Crystal & Symmetry & System & Theory & Remark & Result & expt. \\
\hline
InS & Pnnm & - & DD-RSH-CAM & - & calculated maximum gap around the Fermi energy 2.679 eV; calculated E_LUMO − E_HOMO 2.679 eV & band gap = 2.07 eV (β, orthorhombic, indirect) \\
Ti-V-Mn compound TiV₆Mn₂ & C2/m, no. 12 & (1 0 0) face, 17.6 Å thin film & PBEsol & - & surface energy per unit area 3.38 J/m2 & - \\
ScInN2 & Pmma & C substituting for N (next to 5 In and 1 Sc), 1 in 16 & r2SCAN+rVV10 & - & substitutional energy 3.44 eV & - \\
V-Co compound V₇Co & I4/mmm, no. 139 & (1 0 0) face, 8.2 Å thin film & MACE-MPA-0 (machine-learned potential) & - & surface energy per unit area 2.45 J/m2 & - \\
Y3CuGa2Al3 & P31m & neutral Y-on-Ga antisite, 27-atom cell & r2SCAN+SOC & - & electronic DOS in a window of about ±0.4 eV centered on the Fermi energy 0.448 states/eV per atom & - \\
aluminum phosphide (AlP) & P4₂/mnm, no. 136 & - & HSE06 & - & a 6.642 Å; unit-cell parameter c 3.889 Å; calculated density 2.244 g/cc; mean NN distance 2.352 Å; mean bond length at the P site for 4-fold coordination 2.369 Å & AlP (zincblende, F-43m): density = 2.42 g/cm³ (298 K) \\
VPd3 & Pm-3m & Lu substituting for Pd, 1 in 24 & HSE06 & - & electronic DOS in a window of about ±0.4 eV centered on the Fermi energy 0.303 states/eV per atom; DOS spin polarization near E_F 31.42 %; total magnetization of the cell 16.16 Bohr magnetons; maximum spin magnetic moment on a single atom 2.046 Bohr magnetons & - \\
Cu₂SiSe₄(1 0 1) surface & I-42m, no. 121 & 9.5 Å thin film & WC & - & electronic DOS in a window of about ±0.2 eV centered on the Fermi energy 0.741 states/eV per atom & - \\
tantalum vanadium carbide (Ta₄V₂C₃) & P3m1, no. 156 & hafnium at the tantalum position (site 3 of 4), substituted fraction x = 1/16 & r2SCAN+rVV10 & doubtful: it includes the strain energy of another functional's geometry & substitutional energy 0.11 eV & - \\
Pb2FeBiO6 & C2/m & - & HSE06 & not the ground state & electronic DOS in a window of about ±0.2 eV centered on the Fermi energy 0.028 states/eV per atom; DOS spin polarization near E_F 81.68 %; maximum spin magnetic moment on a single atom 3.042 Bohr magnetons & - \\
Ba-Sr-Ca-Zn compound BaSr₃CaZn & I4/mmm, no. 139 & - & r2SCAN+SOC & - & electronic DOS in a window of about ±0.4 eV centered on the Fermi energy 1.062 states/eV per atom; enthalpy of mixing ΔH_mix from the P4/mmm end members Ba₄CaZn and Sr₄CaZn -8.351 meV atom⁻¹ & - \\
NbOBr3 & P-421m & neutral Nb vacancy, 40-atom cell, from the pure elements & PET-OMat-S+D3(BJ) (machine-learned potential) & - & E_form 8.13 eV & - \\
ScTaO4 & Pmn21 & - & r2SCAN & - & a 3.919 Å; lattice parameter b 6.332 Å; unit-cell parameter c 9.413 Å & - \\
yttrium manganese oxide (YMn₇O₁₂) & Im-3, no. 204 & neutral oxygen vacancy, 40-atom supercell, elemental reference states & HSE06 & not the ground state; doubtful: it includes the strain energy of another functional's geometry & E_form 2.52 eV & - \\
Zr-Ti-Nb compound ZrTi₂Nb₆ & C2/m, no. 12 & (0 0 1) face, 14.0 Å thin film & HSE06 & - & electronic DOS in a window of about ±0.2 eV centered on the Fermi energy 1.156 states/eV per atom & - \\
ordered Ge₂SbTe₂.₅Se₀.₅ & Pm, no. 6 & - & r2SCAN+rVV10 & - & mean bond length at the Se site for 2-fold coordination 2.555 Å; mean bond length at the Te site for 2-fold coordination 2.746 Å & - \\